Computed values

At the DFT (PBEsol) level, vanadium on the Te site (site 4 of 5) in Ga7Te10 in R32 (1/20 substitution) shows a net spin magnetisation per cell of 3 μ_B and a maximum local spin moment of 2.063 μ_B.
At the PET-OMAD-S (machine-learned potential) level, RuIrPd in P3m1 (remark: without LO-TO splitting) shows a highest phonon wavenumber at q = 0 (without LO–TO splitting) of 246 cm^-1.